Calculated properties

At the LDA level, orthorhombic (oIII, Pca2_1) ZrO2 with 3.12% of its oxygen sites left vacant without charge compensation (biaxially strained (0%) (111) film, Zr32O62 cell, single-domain polarization reversal passing through the tetragonal phase) (remark: not checked against measurements) shows a switching barrier E_b of 43.7 meV per formula unit, an energy of the switched state referenced to the as-built state, dopants staying on the same sites of 0.3 meV per formula unit and a spontaneous polarization P_s (half the switched charge along c) of 58.9 μC cm⁻².

At the r²SCAN level, HfO2:(La,Ta) in the polar Pca2₁ phase, on 6.25% and 6.25% of cation sites respectively ((001) epitaxial film, 0% biaxial strain, alloy modeled by one Hf28La2Ta2O64 SQS, polarization reversal of 32 formula units along the lowest path found without constraints) (remark: not checked against measurements) shows a switching barrier E_b of 41.4 meV per formula unit.

According to r²SCAN, polar o-HfO2 with 6.25% of the cations replaced by Er and 1.56% of the O sites left vacant as compensation ((111) epitaxial film, 0% biaxial strain, alloy modeled by one Hf30Er2O63 SQS, polarization reversal of 32 formula units along the lowest path found without constraints) (remark: not checked against measurements) has a switching barrier E_b of 45.8 meV per formula unit.

According to r²SCAN+rVV10, polar orthorhombic (Pca21) Hf0.75Zr0.25O2 with Ge on 3.12% of the cation sites (stress-free, one quasi-random Hf23Zr8GeO64 cell, lowest unconstrained path found for polarization reversal in 32 formula units) (remark: not checked against measurements) has a switching barrier E_b of 40.0 meV per formula unit.

At the r²SCAN level, polar o-HfO2 with 6.25% of the cations replaced by Lu and 1.56% of the O sites left vacant as compensation (ε = +2% (biaxial), (111) film, Hf30Lu2O63 SQS supercell, uniform P reversal along the tetragonal-mediated path) (remark: not checked against measurements) shows a switching barrier E_b of 49.3 meV per formula unit, an energy of the switched state referenced to the as-built state, dopants staying on the same sites of 9.6 meV per formula unit and a spontaneous polarization P_s (half the switched charge along c) of 42.3 μC cm⁻².

According to HSE06 on r²SCAN+rVV10 geometries, wurtzite GaN co-doped with Li (4.17% of cation sites) and Si (8.33% of cation sites) (unstressed, one Ga42Si4Li2N48 SQS, uniform polarity inversion across the flat-layer hexagonal state) (remark: not checked against measurements) has a switching barrier E_b of 468.6 meV per formula unit.

According to r²SCAN, HfO2:(Sc,V) in the polar Pca2₁ phase, on 6.25% and 6.25% of cation sites respectively (σ = 0, Hf28Sc2V2O64 SQS (one configuration), lowest path found for P reversal of 32 f.u., no constraint on the path) (remark: not checked against measurements) has a switching barrier E_b of 23.9 meV per formula unit.

According to LDA, wurtzite GaN co-doped with Ca (12.5% of cation sites) and Sn (12.5% of cation sites) (unstressed, one Ga36Ca6Sn6N48 SQS, uniform polarity inversion across the flat-layer hexagonal state) (remark: not checked against measurements) has a switching barrier E_b of 334.2 meV per formula unit, an energy of the switched state referenced to the as-built state, dopants staying on the same sites of -3.0 meV per formula unit and a spontaneous polarization P_s (half the switched charge along c) of 124.6 μC cm⁻².